Calculated properties

[r²SCAN] ordered Cd₀.₇₅Zn₀.₂₅GeO₃ (space group R3): electron effective mass for density of states calculations = 0.24 m_e, lightest principal electron mass = 0.23 m_e, electron effective mass in the heaviest direction = 0.24 m_e, energy separation to the next conduction band at the CBM = 2.81 eV, hole density-of-states effective mass = 12.84 m_e, effective hole mass mh* along the direction of smallest mass = 3.99 m_e
[r²SCAN] ordered Sr₀.₅Ca₀.₅TeO₃ (space group P2₁/c): electron effective mass for density of states calculations = 5.57 m_e, lightest principal electron mass = 1.28 m_e, electron effective mass in the heaviest direction = 7.44 m_e, energy separation to the next conduction band at the CBM = 0.43 eV, hole density-of-states effective mass = 2.37 m_e, effective hole mass mh* along the direction of smallest mass = 1.01 m_e